Calculated properties

Nb-Cu compound Nb$_{7}$Cu (I4/mmm), strained +1.8% in shear between [001] and [100]; PET-OMAD-S (machine-learned potential); energy relative to the unstrained cell: 0.448 meV/atom; shear stress: 0.466 GPa
potassium cadmium indium chloride (KCdInCl$_{6}$) (P312); DFT-PBEsol; mean electron effective mass: 0.57 electron masses
Ca-Pt-In-Sn compound CaPt$_{4}$In$_{2}$Sn (R$\bar{3}$m); HSEsol+SOC; density of states within about 0.2 eV of the Fermi level: 0.305 states/eV per atom
SeS$_{2}$ (P$\bar{3}$m1); rev-vdW-DF2; lattice constant a: 3.568 Å; lattice constant c: 5.703 Å; density: 3.779 g/cm³; mean distance to the nearest neighbour: 2.539 Å
K2PdCu2Cl8 (C2/m); DFT-r2SCAN; net magnetic moment: 0.15 μB per atom
SrPbHgO$_{2}$Cl$_{2}$ (Cm); MACE-MPA-0 (machine-learned potential) (remark: without LO-TO splitting); highest zone-center phonon frequency: 541 cm⁻¹
Mn-Fe-Ni-Ga compound MnFeNi$_{4}$Ga$_{2}$ (P4/mmm), uniaxial strain ε = +3% along [001]; DFT-r2SCAN; mean transverse strain: -1.278 %
Hf2ZrTiO8 (P-42m), +1% biaxial strain in the (001) plane; DFT-r2SCAN; volume: 10.8 Å³ per atom
KAlSiO4 (I-4), -1% biaxial strain in the (001) plane; DFT-r2SCAN; hole mass (harmonic mean over directions): 2.486 m_e; median energy of the optical transitions: 13.83 eV; energy relative to the unstrained cell: 1.208 meV/atom; mean in-plane stress, positive in tension: -1.054 GPa
SrBPO$_{5}$ (P3$_{2}$21), same cell size and shape as BaBPO$_{5}$; LC-ωPBE; calculated band gap: 12.62 eV
Ti3AlC2 (P63/mmc), -1% biaxial strain in the (11-20) plane; r2SCAN+D3(BJ); density of states within about 0.4 eV of the Fermi level: 0.288 states/eV per atom; energy relative to the unstrained cell: 3.202 meV/atom; mean in-plane stress, positive in tension: -4.172 GPa
Heusler TiRu$_{2}$Al; DFT-HSE06; elastic constant C44: 96.19 GPa; Poisson's ratio (Hill average): 0.309; longitudinal speed of sound in a polycrystal: 6.663 km/s; transverse speed of sound in a polycrystal: 3.506 km/s; elastic Debye temperature: 487.9 K
Pd4NiCuGa2 (P4/mmm); DFT-r2SCAN; formation energy: -0.44 eV per atom
magnesium hafnium oxide (MgHf$_{2}$O$_{5}$) (Cmcm); DFT-PBEsol; median energy of the optical transitions: 9.041 eV
lanthanum platinum gallium oxide (LaPtGaO$_{6}$) (P312); rev-vdW-DF2; density of states within about 0.2 eV of the Fermi level: 0.888 states/eV per atom
Co-Ni-Ga compound CoNi$_{2}$Ga (P4/mmm), under biaxial strain of -2% in the (001) plane; SevenNet-l3i5 (machine-learned potential); energy relative to the unstrained cell: 5.761 meV/atom; mean in-plane stress, positive in tension: -4.244 GPa
gadolinium fluoride (GdF$_{3}$) (P6$_{3}$/m); DFT-PBEsol; shear modulus (Hill average): 32.59 GPa; Young's modulus (Hill average): 84.36 GPa; elastic constant C11: 88.62 GPa; elastic constant C12: 50.21 GPa; elastic constant C13: 47.18 GPa; elastic constant C33: 169.1 GPa
iron zinc germanide (Fe$_{2}$Zn$_{3}$Ge) (P6$_{3}$/mmc); DFT-r2SCAN; net magnetic moment: 0.92 μB per atom
MnHgTe2 (R-3m), spins parallel; DFT-PBEsol; density of states within about 0.4 eV of the Fermi level: 0.571 states/eV per atom; spin polarisation near the Fermi level: -3.64 %; largest spin moment on one atom: 3.144 μB
Pt-Sn-Pb compound Pt$_{10}$SnPb (Pmmm); WC; density of states within about 0.4 eV of the Fermi level: 0.848 states/eV per atom
TiPd2Ag4 (C2/m), +1% uniaxial strain along [010], other dimensions held; BLYP; density of states within about 0.2 eV of the Fermi level: 0.474 states/eV per atom
USbAsO$_{6}$, nanosheet, +3% in-plane biaxial strain; r2SCAN+D3(BJ)+SOC (remark: doubtful); electron affinity: 4.62 eV
Cs$_{2}$FeBrF$_{6}$ (I4/mmm), uniaxial strain ε = +1.2% along [110]; DFT-r2SCAN; largest spin moment on one atom: 4.218 μB; energy relative to the unstrained cell: 0.175 meV/atom; uniaxial stress, positive in tension: 0.525 GPa
ordered Sn$_{2}$CdS$_{1.5}$Te$_{1.5}$ (P3m1); DFT-PBEsol; calculated band gap: 0.00 eV